Pb4Gd3BiO14 (space group R-3m) by DFT (r2SCAN) -> electron eff. mass (ab plane) 0.64 m_0, electron effective mass along c 0.46 m_0
Al₃Zr₅S (space group P6₃/mcm) by DFT (r2SCAN) -> 4d-projected electron count per Zr site in the occupied bands 3.1, band center ε_4d − E_F of occupied Zr states -1.78 eV, 3p-projected electron count per Al site in the occupied bands 2.4, band center ε_3p − E_F of occupied Al states -1.77 eV, 3p-projected electron count per S site in the occupied bands 4.4, band center ε_3p − E_F of occupied S states -5.62 eV